Measurements on Pd (Fm-3m) find a bulk modulus of 187 GPa (fcc). When Pd (Fm-3m) is calculated with DFT (PBE), the bulk modulus K is 171 GPa. Measurements on CdS (P63mc) find a bulk modulus of 59 GPa. We ran optB88-vdW on rock-salt cadmium sulfide and found that its bulk modulus K is 75 GPa.